First-principles data

| Crystal | Space group | System | Method | Phonon frequency ω of the strongest Raman-active mode with 150 < ω < 450 cm⁻¹ [cm-1] | Raman scattering efficiency of the strongest peak in the 150–450 cm⁻¹ range [10⁻⁹ per cm and steradian] | Total Raman scattering efficiency in the 150–450 cm⁻¹ range (excluding LO modes) [10⁻⁹ per cm and steradian] | Peak area of the strongest Raman mode in the 150–450 cm⁻¹ region normalized to the area of the entire spectrum [%] | Maximum zone-center phonon frequency (no LO–TO splitting) [cm-1] |
|---|---|---|---|---|---|---|---|---|
| SbPI6 | R3 | window: 150 450 | r²SCAN+rVV10 | 156 | 9430.0 | 17929.4 | 30 | 255 |